First-principles data

Crystal, System, Functional, Remark, Energy of the transition state relative to the gas-phase reactant [eV]
the reaction Ru(PhEt)(chd)* → Ru(chd)* + PhEt* on Ru(0001) precovered with 3.8 NH per nm², "1.59 nm² cell, PhEt: ethylbenzene, chd: 1,3-cyclohexadiene", r2SCAN+rVV10//rev-vdW-DF2, the same calculation in rev-vdW-DF2 missed its lab check on clean surfaces' barriers; any barrier to entering the layer is left out, -0.52